Calculated properties

With r2SCAN, we obtain for LaIO5 (C2/c) a me* of 0.57 m_e.